First-principles data

Q: What does v2-sregTM give for Al5Co2RhRu2 (Pm)?
A: The electronic DOS in a window of about ±0.4 eV centered on the Fermi energy is 0.437 states/eV per atom.

Task: estimate the r2SCAN+SOC result for PdPt2Sr4 (R-3m).
Answer: electronic DOS in a window of about ±0.4 eV centered on the Fermi energy 0.299 states/eV per atom

Q: What does r²SCAN give for Cu2CdO3 (P2/m)?
A: The electronic DOS in a window of about ±0.4 eV centered on the Fermi energy is 0.299 states/eV per atom.

Q: What does r2SCAN+rVV10+SOC give for ZnPbTi4N2 (P-6m2)?
A: The electronic DOS in a window of about ±0.4 eV centered on the Fermi energy is 0.549 states/eV per atom.